Relaxed structures from a DFT study of B on Al's site next to Si on Al's site in AlN (P63mc)

They can include metastable forms, forms that only their symmetry keeps from distorting, and reference structures, such as a clean host or a free molecule. Many lattices were held, and may come from another functional. Learned potentials proposed many of the starting structures, and made any amorphous part.

A supercell with the defect (34 Al, 1 B, 36 N and 1 Si atoms, charge -1), relaxed in r2SCAN:
72
Lattice="-7.7678 -2.6908 -4.9789 7.7678 2.6908 -4.9789 4.6607 -8.0725 4.9789" pbc="T T T"
N 1.557 -0.893 -8.11
N -1.523 -0.845 -7.972
Al 0.018 -1.782 -7.457
N -1.549 -4.488 -5.579
N 4.623 -4.497 -5.563
N 2.803 -1.879 -5.606
N -3.111 -1.789 -5.577
N 1.54 -4.566 -5.546
N 0.019 -1.735 -5.517
N 4.646 0.756 -5.548
Al 1.556 -6.353 -4.958
Al 4.637 -6.309 -4.98
Al -3.101 -3.589 -4.989
Al 0.014 -3.614 -4.988
Al 3.061 -3.596 -4.984
Al -1.59 -0.866 -4.971
Si 1.538 -0.937 -5.008
Al 6.263 1.573 -4.906
B 5.429 -0.459 -4.713
N 1.564 -0.881 -3.228
N 4.751 -0.848 -3.224
N -4.65 -6.28 -3.098
N -1.556 -6.277 -3.072
N 1.541 -6.272 -3.055
N 4.67 -6.271 -3.068
N 7.766 -6.292 -3.067
N -3.139 -3.61 -3.105
N -0.026 -3.591 -3.096
N 3.098 -3.593 -3.083
N 6.213 -3.577 -3.069
N -1.576 -0.918 -3.083
N 7.83 -0.893 -2.989
Al 3.18 -1.766 -2.638
Al -3.114 -7.173 -2.485
Al -0.008 -7.173 -2.478
Al 6.211 -7.2 -2.513
Al 3.102 -7.145 -2.466
Al -4.683 -4.49 -2.452
Al 1.521 -4.466 -2.459
Al 4.658 -4.476 -2.492
Al 7.761 -4.497 -2.479
Al 0.008 -1.793 -2.539
Al 6.242 -1.768 -2.505
Al 9.35 -1.811 -2.465
Al 4.699 0.902 -2.505
Al -1.602 -4.471 -2.45
Al -3.118 -1.852 -2.446
N 3.152 -1.772 -0.694
N 0.128 -1.722 -0.704
N -1.539 -9.845 -0.612
N 6.176 -7.3 -0.572
N -0.036 -7.144 -0.575
N 3.073 -7.142 -0.564
N 7.751 -4.564 -0.575
N 10.872 -4.572 -0.552
N 4.657 -4.5 -0.588
N -1.678 -4.438 -0.569
N 1.491 -4.437 -0.562
Al -0.002 -8.947 0.001
Al 7.798 -6.385 0.004
Al 4.631 -6.288 0.02
Al -1.619 -6.224 0.003
Al 1.513 -6.227 0.02
Al 3.079 -3.566 -0.028
Al 6.217 -3.601 0.004
Al 1.611 -0.88 -0.049
Al -0.164 -3.44 0.072
N 1.553 -6.296 1.922
N 4.652 -6.293 1.914
N 7.776 -6.288 1.901
Al 3.094 -7.216 2.534
Al 6.219 -7.168 2.476

A supercell with the defect (34 Al, 1 B, 36 N and 1 Si atoms, charge -1), relaxed in HSE06:
72
Lattice="-7.7678 -2.6908 -4.9789 7.7678 2.6908 -4.9789 4.6607 -8.0725 4.9789" pbc="T T T"
N 1.557 -0.893 -8.111
N -1.523 -0.843 -7.971
Al 0.018 -1.782 -7.459
N -1.549 -4.488 -5.58
N 4.623 -4.496 -5.562
N 2.797 -1.88 -5.606
N -3.111 -1.789 -5.578
N 1.539 -4.568 -5.546
N 0.018 -1.733 -5.516
N 4.649 0.746 -5.542
Al 1.556 -6.354 -4.958
Al 4.637 -6.309 -4.981
Al -3.101 -3.589 -4.989
Al 0.014 -3.613 -4.989
Al 3.059 -3.597 -4.985
Al -1.59 -0.866 -4.971
Si 1.534 -0.938 -5.01
Al 6.265 1.571 -4.905
B 5.423 -0.463 -4.713
N 1.564 -0.881 -3.231
N 4.754 -0.846 -3.235
N -4.649 -6.28 -3.098
N -1.556 -6.275 -3.07
N 1.541 -6.272 -3.054
N 4.67 -6.271 -3.067
N 7.768 -6.292 -3.065
N -3.14 -3.611 -3.104
N -0.027 -3.591 -3.096
N 3.098 -3.593 -3.083
N 6.214 -3.577 -3.068
N -1.576 -0.918 -3.083
N 7.832 -0.893 -2.989
Al 3.182 -1.764 -2.643
Al -3.114 -7.173 -2.485
Al -0.008 -7.174 -2.477
Al 6.212 -7.2 -2.513
Al 3.102 -7.144 -2.465
Al -4.685 -4.49 -2.451
Al 1.521 -4.465 -2.459
Al 4.659 -4.476 -2.492
Al 7.761 -4.497 -2.479
Al 0.009 -1.793 -2.54
Al 6.242 -1.766 -2.508
Al 9.351 -1.811 -2.465
Al 4.7 0.902 -2.507
Al -1.602 -4.47 -2.447
Al -3.117 -1.854 -2.443
N 3.154 -1.771 -0.698
N 0.13 -1.722 -0.706
N -1.538 -9.844 -0.611
N 6.176 -7.303 -0.571
N -0.037 -7.143 -0.574
N 3.072 -7.141 -0.563
N 7.751 -4.567 -0.574
N 10.872 -4.573 -0.551
N 4.658 -4.5 -0.587
N -1.684 -4.431 -0.564
N 1.491 -4.437 -0.562
Al 1.612 -0.88 -0.051
Al -0.001 -8.947 0.002
Al 7.8 -6.389 0.005
Al 4.632 -6.288 0.02
Al -1.62 -6.221 0.003
Al 1.512 -6.226 0.02
Al 3.079 -3.565 -0.03
Al 6.217 -3.601 0.004
Al -0.165 -3.438 0.073
N 1.554 -6.296 1.923
N 4.653 -6.293 1.914
N 7.777 -6.288 1.901
Al 3.094 -7.216 2.534
Al 6.219 -7.168 2.475

A supercell with the defect (34 Al, 1 B, 36 N and 1 Si atoms, charge -1), relaxed in PBEsol:
72
Lattice="-7.7678 -2.6908 -4.9789 7.7678 2.6908 -4.9789 4.6607 -8.0725 4.9789" pbc="T T T"
N 1.56 -0.896 -8.109
N -1.523 -0.843 -7.971
Al 0.018 -1.784 -7.461
N -1.549 -4.488 -5.582
N 4.623 -4.499 -5.56
N 2.819 -1.873 -5.597
N -3.113 -1.79 -5.581
N 1.543 -4.569 -5.545
N 0.019 -1.736 -5.518
N 4.651 0.733 -5.537
Al 1.556 -6.356 -4.957
Al 4.637 -6.311 -4.979
Al -3.1 -3.589 -4.99
Al 0.015 -3.613 -4.992
Al 3.062 -3.598 -4.982
Al -1.591 -0.866 -4.974
Si 1.537 -0.935 -5.01
Al 6.264 1.578 -4.906
B 5.409 -0.471 -4.713
N 1.561 -0.88 -3.229
N 4.752 -0.847 -3.249
N -4.648 -6.277 -3.099
N -1.554 -6.274 -3.07
N 1.541 -6.271 -3.053
N 4.671 -6.271 -3.066
N 7.77 -6.291 -3.066
N -3.139 -3.61 -3.106
N -0.028 -3.592 -3.097
N 3.096 -3.595 -3.08
N 6.213 -3.576 -3.069
N -1.578 -0.919 -3.083
N 7.832 -0.896 -2.99
Al 3.181 -1.763 -2.648
Al -3.112 -7.172 -2.484
Al -0.007 -7.175 -2.478
Al 6.214 -7.2 -2.512
Al 3.102 -7.142 -2.463
Al 1.519 -4.465 -2.459
Al 4.659 -4.476 -2.491
Al 7.761 -4.495 -2.48
Al 0.008 -1.792 -2.542
Al 6.24 -1.766 -2.51
Al 9.355 -1.811 -2.464
Al 4.699 0.9 -2.509
Al -4.678 -4.489 -2.448
Al -1.602 -4.469 -2.446
Al -3.118 -1.854 -2.442
N 3.155 -1.771 -0.703
N 0.127 -1.723 -0.704
N -1.539 -9.844 -0.608
N 6.173 -7.298 -0.571
N -0.039 -7.139 -0.574
N 3.07 -7.139 -0.561
N 7.752 -4.569 -0.574
N 4.657 -4.499 -0.586
N -1.695 -4.423 -0.56
N 1.485 -4.432 -0.559
N 10.872 -4.581 -0.549
Al -0.001 -8.945 0.002
Al 7.799 -6.392 0.001
Al 4.632 -6.287 0.021
Al -1.622 -6.219 0.001
Al 1.511 -6.224 0.021
Al 3.08 -3.562 -0.031
Al 6.219 -3.6 0.003
Al 1.615 -0.881 -0.05
Al -0.158 -3.442 0.072
N 1.554 -6.296 1.924
N 4.652 -6.292 1.918
N 7.776 -6.289 1.901
Al 3.095 -7.217 2.533
Al 6.218 -7.17 2.478

A supercell with the defect (34 Al, 1 B, 36 N and 1 Si atoms, charge -1), relaxed in RPBE:
72
Lattice="-7.7678 -2.6908 -4.9789 7.7678 2.6908 -4.9789 4.6607 -8.0725 4.9789" pbc="T T T"
N 1.56 -0.896 -8.109
N -1.523 -0.841 -7.969
Al 0.018 -1.783 -7.463
N -1.549 -4.488 -5.582
N 4.622 -4.5 -5.56
N 2.828 -1.868 -5.593
N -3.112 -1.79 -5.581
N 1.544 -4.568 -5.544
N 0.02 -1.736 -5.518
N 4.644 0.736 -5.542
Al 1.556 -6.356 -4.957
Al 4.636 -6.312 -4.98
Al -3.1 -3.589 -4.991
Al 0.015 -3.613 -4.993
Al 3.063 -3.596 -4.982
Al -1.591 -0.866 -4.975
Si 1.54 -0.936 -5.01
Al 6.263 1.574 -4.906
B 5.416 -0.467 -4.712
N 1.562 -0.88 -3.227
N 4.747 -0.85 -3.244
N -4.647 -6.277 -3.098
N -1.554 -6.275 -3.071
N 1.541 -6.27 -3.053
N 4.671 -6.271 -3.066
N 7.77 -6.29 -3.066
N -3.139 -3.61 -3.107
N -0.029 -3.592 -3.098
N 3.096 -3.596 -3.079
N 6.213 -3.576 -3.069
N -1.578 -0.919 -3.084
N 7.833 -0.896 -2.989
Al 3.179 -1.765 -2.646
Al -3.112 -7.172 -2.484
Al -0.007 -7.175 -2.478
Al 6.213 -7.199 -2.513
Al 3.102 -7.14 -2.464
Al 1.518 -4.465 -2.458
Al 4.659 -4.475 -2.491
Al 7.761 -4.495 -2.479
Al 0.007 -1.793 -2.543
Al 6.239 -1.765 -2.511
Al 9.356 -1.811 -2.464
Al 4.699 0.899 -2.51
Al -4.678 -4.488 -2.447
Al -1.602 -4.47 -2.448
Al -3.118 -1.853 -2.445
N 3.155 -1.771 -0.702
N 0.129 -1.722 -0.706
N -1.538 -9.844 -0.608
N 6.174 -7.297 -0.572
N -0.039 -7.14 -0.573
N 3.07 -7.139 -0.561
N 7.751 -4.568 -0.574
N 4.657 -4.499 -0.585
N -1.697 -4.431 -0.564
N 1.483 -4.432 -0.558
N 10.871 -4.583 -0.547
Al 0 -8.945 0.002
Al 7.798 -6.39 0.002
Al 4.632 -6.287 0.021
Al -1.621 -6.222 0.001
Al 1.511 -6.224 0.021
Al 3.078 -3.563 -0.031
Al 6.218 -3.6 0.003
Al 1.616 -0.88 -0.049
Al -0.163 -3.442 0.071
N 1.555 -6.296 1.924
N 4.651 -6.293 1.918
N 7.776 -6.288 1.901
Al 3.095 -7.218 2.535
Al 6.219 -7.17 2.478
